DD-PBE0 on HSE06 geometries run on w-aluminum nitride, Pt(Al), charge -1, spin 1, about Cs symmetry, nucleus: Al with 4 N at 1.85 to 1.91 Å, 3.03 Å from the atom with the most spin finished: ²⁷Al nuclear quadrupole coupling constant (NQCC) = -4.69 MHz, net unpaired spin inside the atomic Voronoi polyhedron = 0.004 electrons